## Li<sub>6</sub>CSe (P-6m2, no. 187), on the lattice of Li6CS
DFT (PBEsol) results
calculated E<sub>gap</sub>: 0.00 eV

## ZrSiC<sub>2</sub> (P6<sub>3</sub>mc, no. 186)
DFT (PBE) results
calculated E<sub>gap</sub>: 0.70 eV

## Pd (Fm-3m), -2% biaxial strain in the (001) plane
DFT (PBE) results
calculated E<sub>gap</sub>: 0.00 eV
lab value: unstrained Pd (Fm-3m): band gap = 0 eV (a metal, no gap)

## HfTa2Si6 (C222)
DFT (r2SCAN) results
calculated E<sub>gap</sub>: 0.00 eV

## antifluorite Rb2O (Fm-3m)
DFT (PBE) results
calculated E<sub>gap</sub>: 1.31 eV

## SiSn (Fm-3m)
DFT (PBEsol) results
calculated E<sub>gap</sub>: 0.00 eV

## InGa<sub>3</sub>Se<sub>2</sub>S<sub>2</sub> (P3m1, no. 156)
GW (G₀W₀@PBEsol) results
calculated E<sub>gap</sub>: 1.78 eV

## ordered NbS<sub>1.5</sub>Se<sub>0.5</sub> (Pm, no. 6)
DFT (LDA) results
calculated E<sub>gap</sub>: 0.00 eV